According to GGA-PBE, cubic PtFe [No. 221] (pressure: 7.5 GPa) has a lattice constant a of 3.025 Å, a density of 15.06 g/cm³, a mean distance to the nearest neighbour of 2.619 Å and a mean distance from the Pt site to its 8 nearest neighbours of 2.619 Å. In the lab, PtFe (tetraferroplatinum, tetragonal, P4/mmm) at ambient pressure shows a density of 15.16 g/cm³.

At the GGA-PBEsol level, rhombohedral elemental antimony (under uniaxial strain of +2% in the [112̄0] direction) shows a lattice constant a of 4.326 Å, a lattice constant c of 10.97 Å, a density of 6.732 g/cm³, a mean distance to the nearest neighbour of 2.919 Å, a shortest distance from Sb to its first shell of neighbours of 2.919 Å and a longest distance from Sb to its first shell of neighbours of 3.305 Å. When unstrained Sb (hexagonal, R-3m) is measured, the density is 6.69 g/cm³ (293 K). When unstrained Sb (trigonal, R-3m) is measured, a = 4.307, c = 11.273 Å.

According to GGA-PBEsol, tetragonal hafnium titanate [No. 125] ((001) biaxial strain, ε = -0.8%) has a lattice constant a of 4.987 Å, a lattice constant c of 4.876 Å, a density of 7.950 g/cm³, a mean distance to the nearest neighbour of 1.914 Å, a shortest distance from Ti to its first shell of neighbours of 1.864 Å and a longest distance from Ti to its first shell of neighbours of 1.864 Å. As measured, unstrained HfTiO4 (Pbcn) has a density of 7.21 g/cm³.

At the GGA-PBE level, monoclinic Sn₃GeSi₂N₈ [No. 6] ((100) biaxial strain, ε = -1%) shows a lattice constant a of 8.340 Å, a lattice constant b of 3.172 Å, a lattice constant c of 8.265 Å, a density of 5.188 g/cm³, a mean distance to the nearest neighbour of 1.851 Å and a shortest distance from N to its first shell of neighbours of 1.728 Å.